Within r2SCAN, an extra Rh atom in amorphous Al2SiO5 (charge +3, mean over cells' lowest sites) (remark: this method missed its lab check; a learned potential made the glass) is found to have a distance from Rh to its nearest neighbor of 1.98 Å.